PBE0-D3(BJ) predicts that the gas-phase reaction Ir(hfac)(C2H4)2 + H2 → IrH(C2H4)2 + Hhfac (hfac: hexafluoroacetylacetonato) (remark: not checked against measurements) has a ΔH(298 K) of reaction of 138.4 kJ mol⁻¹ and a reaction entropy at a temperature of 298 K and a pressure of 1 bar of 97 J/(mol K). transition-state theory on r2SCAN+rVV10 gives the reaction Ru(EtCp)2 → C14H17Ru* + H* (by C-H scission; Ru(EtCp)2 = bis(ethylcyclopentadienyl)ruthenium) at a full inhibitor layer of benzenethiol (bound by PhSH → C6H5* + S* + ½ H2; 1.9 per nm²), less one molecule per cell, on pristine Ru(0001) (1.57 nm² cell, gas at 10 Pa) (remark: not checked against measurements; an unconfirmed saddle; the inhibitors move aside, over an unknown barrier; with estimated vibrations) an activation energy of the reaction from the adsorbed state, from the local Arrhenius slope at 250 °C of 1.18 eV, a log10 of the first-order pre-exponential factor for reaction of the adsorbed species in s⁻¹ at 250 °C of 13.1, a log10 of the forward rate constant from the adsorbed state (s⁻¹) at 250 °C of 1.7 and a log10 of the reactive uptake coefficient at 250 °C of 0.0. HSE06 on r2SCAN+rVV10 geometries predicts that yttrium-doped GaN, hexagonal BN-like polymorph with planarity enforced, 8.33% cation-site doping (clamped to the wurtzite phase's (0001) plane at 0% biaxial strain, one quasi-random Ga44Y4N48 cell) (remark: not checked against measurements) has an energy relative to the wurtzite film of 505.6 meV per formula unit. r2SCAN+rVV10 gives one CO2 molecule in a-SiOCN containing 11 at.% H (Si₄₀O₄₀N₁₈C₁₀H₁₄ cell) (at one cell's lowest site, centred 2.66 Å from the nearest atom of the undisturbed glass, closest contact O to H 2.09 Å, at rest) (remark: the glass is a bond-switching model; for the intact gas, which may also react with the glass) a guest harm. vib. freq. (highest, glass fixed) of 2410 1/cm, a harmonic vibrational frequency of the guest's 2nd highest mode with the glass atoms frozen of 1350 1/cm, a guest harm. vib. freq. (3rd highest, glass fixed) of 640 1/cm, a guest harm. vib. freq. (4th highest, glass fixed) of 620 1/cm, a guest harm. vib. freq. (5th highest, glass fixed) of 150 1/cm and a guest harm. vib. freq. (6th highest, glass fixed) of 120 1/cm. rev-vdW-DF2 gives an ordered monolayer of the amine C4H11N (R-NH2 → RNH2*, R = butyl) on pristine (101) face of TiO₂ in the anatase structure (5.17 molecules per nm², 2 per cell) (remark: this kind of calculation missed its lab check) a z_max(molecules) − z_max(uncoated surface), excluding H atoms of 6.1 Å. RPBE//rev-vdW-DF2 predicts that CNH₂* → CNH* + H* on the Si-terminated (10-11) surface of hexagonal MoSi₂ (remark: not checked against measurements) has an energy of reaction with all species adsorbed separately of 0.04 eV. RPBE//rev-vdW-DF2 gives CH₂CCCCH(ads) on Mo(110) (remark: the same calculation in rev-vdW-DF2 missed its lab check) a formation energy w.r.t. CH₄(g) + H₂(g) of 5.94 eV. LAK on r2SCAN geometries predicts that an O atom (bonded to 3 In and 1 Zn at 1.90 to 2.29 Å) in In-Ga-Zn oxide (amorphous, 5:1:3 metal atomic ratio) (defect-free, quenched sample 2) (remark: such values missed their lab check; a learned potential made the glass; the sign means little, as η is near 1) has a ¹⁷O C_Q of 2.01 MHz.